DFT (PBEsol) gives a (010)-oriented Al1 B1 N2 surface in No. 8 (film thickness 4.0 Å) an electron affinity χ of 3.70 eV. DFT (PBE) predicts that a (100)-oriented Al1 Ga1 In1 N3 surface in No. 4 (film thickness 9.8 Å) has an electron affinity χ of 4.02 eV. DFT (PBE) gives a (100)-oriented O4 Si1 Sn1 surface in No. 113 (film thickness 9.1 Å) an electron affinity χ of 5.55 eV. DFT (PBEsol) gives the (110) surface of chalcopyrite MgSiP2 in I-42d (12.2 Å film) an electron affinity χ of 4.34 eV. r2SCAN+rVV10 predicts that a free-standing 2D crystal of Bi2 Sb1 Sc1 Te6 (remark: doubtful) has an electron affinity χ of 3.97 eV. HSE06@PBE predicts that a (010)-oriented Al1 As2 Ga1 surface in No. 8 (film thickness 4.0 Å) has an electron affinity χ of 3.44 eV. DFT (PBE) predicts that a (001)-oriented ST12 germanium surface (film thickness: 5.3 Å, termination: H) has an electron affinity χ of 3.44 eV. RPBE predicts that a sheet of Pb4S3O has an electron affinity χ of 2.47 eV. DFT (PBEsol) gives the (10-10) surface of hexagonal diamond Si in P63/mmc (9.9 Å film, hydrogen-capped) an electron affinity χ of 3.83 eV. HSE06@PBE predicts that a (010)-oriented Al2 As1 Ga2 P2 Sb1 surface in No. 8 (film thickness 6.0 Å) (remark: doubtful: the step to a band edge, which was taken from another method's bands, may not hold here) has an electron affinity χ of 4.80 eV. HSE06@PBE predicts that the (11-20) surface of HfSiC2 in P3m1 (8.4 Å film) has an electron affinity χ of 2.20 eV. DFT (PBE) gives the (10-10) surface of wurtzite ZnSe in P63mc (14.0 Å film) an electron affinity χ of 4.16 eV. As measured, ZnSe (F-43m) has an electron affinity of 4.09 eV (300 K). revTPSS predicts that the (11-20) surface of ScGaMgO4 in R3m (6.7 Å film) has an electron affinity χ of 2.62 eV. r2SCAN+D3(BJ) predicts that a (100)-oriented Al3 As1 P2 surface in No. 119 (film thickness 3.9 Å) has an electron affinity χ of 3.66 eV. rev-vdW-DF2 predicts that a sheet of MoSeTe in P63mc (2 layers) (remark: doubtful) has an electron affinity χ of 4.96 eV. DFT-LDA predicts that a (10-10)-oriented aluminum sulfide surface in No. 167 (film thickness 7.0 Å) has an electron affinity χ of 4.10 eV. DFT (PBE) gives the (10-10) surface of 2H-SiC in P63mc (13.4 Å film, hydrogen-capped) an electron affinity χ of 2.30 eV. DFT (PBE) predicts that the (001) surface of PtPdTe4 in P21/c (6.6 Å film) has an electron affinity χ of 4.08 eV. DFT (PBE) gives a sheet of HfTiS4 in P2/m (2 layers) an electron affinity χ of 5.70 eV. PBE+D3 predicts that a (110)-oriented cubic rubidium selenide surface (film thickness 17.2 Å) has an electron affinity χ of 1.80 eV. DFT-LDA predicts that a (100)-oriented F4 Ga1 Rb1 surface in No. 119 (film thickness 7.4 Å) has an electron affinity χ of 3.99 eV. r2SCAN meta-GGA gives a (11-20)-oriented Al1 In1 Mg1 O4 surface in No. 160 (film thickness 6.6 Å) an electron affinity χ of 3.62 eV. DFT (PBE) gives the (100) surface of In2GaAl2Sb5 in Imm2 (9.1 Å film) an electron affinity χ of 3.86 eV. DFT (PBEsol) predicts that a film with its surfaces parallel to the (101) planes of In1 Rb1 Te2 (approx. thickness 8 Å, Cs instead of the outermost Rb) has an electron affinity χ of 3.12 eV.